Computed values

Crystal	System	Method	Remark	Result
GaN(10-10) whose top Ga and N atoms carry one NH2 and one H respectively, after adsorbing 1.0 HF per nm²	0.99 nm^2 surface supercell	r2SCAN+rVV10	from a provisional projection	mean ICOHP of the intact back bonds to N before the modification (surface Ga bonded to 1 F of the added atoms) -5.46 eV; mean ICOHP of the intact back bonds to N after the modification (surface Ga bonded to 1 F of the added atoms) -5.81 eV
AlN(10-10) whose top Al and N atoms carry one OH and one H respectively, after adsorbing 8.6 HCl per nm²	0.93 nm^2 surface supercell	r2SCAN+rVV10	a rebuilt layer, which a real surface needn't reach; from a provisional projection; the starting surface has a lower form	mean ICOHP of the intact back bonds to N before the modification (lifted surface Al bonded to 4 Cl of the added atoms) -5.42 eV; mean ICOHP of the intact back bonds to N after the modification (lifted surface Al bonded to 4 Cl of the added atoms) -4.18 eV